Simulation summary

Compound; Symmetry; Case; Method; Remark; γ_surf [J/m^2]
(211) tetragonal VSbO₄ surface; #109; -; r²SCAN; -; 0.98
(112̄0) rhombohedral Ag₂₄TeS₇F₈ surface; #146; -; r²SCAN; -; 0.37
CuV2O6; P-1; (101) surface; r2SCAN+U; -; 0.46
CNSOF5; P-1; (10-1) surface; r2SCAN+rVV10; -; 0.12
(101) tetragonal PbCeN surface; #129; -; r²SCAN; perhaps lowered by a distortion; 0.76
(001) tetragonal ZnSb₂O₆ surface; #136; -; r²SCAN; may be polar; 2.23
(210) orthorhombic ZrCrSi surface; #62; -; r²SCAN; -; 1.89
(104) tetragonal CaRh₂Ge₂ surface; #139; -; r²SCAN; -; 1.23
(130) orthorhombic KLuZnSe₃ surface; #63; -; r²SCAN; -; 0.37
(311) cubic Laves phase YAl₂ surface; -; -; r²SCAN; -; 1.40
(110) tetragonal Zr₄CN surface; #109; -; r²SCAN; -; 2.45
(103) tetragonal PrRh₂Ge₂ surface; #139; -; r²SCAN; -; 1.28
(011) cuspidine-type Gd₄Ga₂O₉ surface; -; -; r²SCAN; -; 1.11
RbCo2Al9; P6/mmm; (11-20) surface, no spin; r²SCAN; -; 1.31
(100) monoclinic LiBaLuS₃ surface; #12; -; r²SCAN; -; 0.49
Sr2TmBiO6; P21/c; (010) surface; r²SCAN; -; 1.29
(021) monoclinic Ba₇Fe₇F₃₄ surface; #12; -; r²SCAN; -; 0.55
(001) tetragonal Sr₄Ca₁₁AgO₁₆ surface; #139; -; r²SCAN; -; 0.65
SmNiSi3; Cmmm; (101) surface, no spin; r²SCAN; -; 1.53
(111̄) wolframite InTaO₄ surface; -; -; r²SCAN; -; 1.07
(010) monoclinic Hf₇SiO₁₆ surface; #7; -; r²SCAN; perhaps lowered by a distortion; 1.89
(100) tetragonal La₅Ge₃N surface; #140; -; r2SCAN+rVV10; -; 0.96
(110) monoclinic In₅Sn₂Bi₅ surface; #12; -; r2SCAN+rVV10; perhaps lowered by a distortion; 0.48
(101̄3) trigonal K₃I₂Br surface; #164; -; r²SCAN; -; 0.17
(203̄) monoclinic Pb₂BrCl₃ surface; #12; -; r2SCAN+rVV10; -; 0.15
(101̄0) trigonal Ti₆CO₂ surface; #162; -; r²SCAN; -; 2.03
(111) tetragonal Er₂CuAl surface; #123; -; r2SCAN+rVV10; -; 1.57
(112̄0) trigonal Ni₂In₃ surface; #164; nonmagnetic calculation; r²SCAN; -; 1.08
(221) A15 Mo₃Si surface; #223; -; PBEsol; -; 3.20
CaY2O; R-3m; (11-26) surface; r²SCAN; -; 0.72
(011̄5) rhombohedral TaSe₇F₄₈ surface; #148; -; r2SCAN+rVV10; -; 0.07
(111) Y₂Hf₂O₇ pyrochlore surface; -; -; r²SCAN; may be polar; 1.60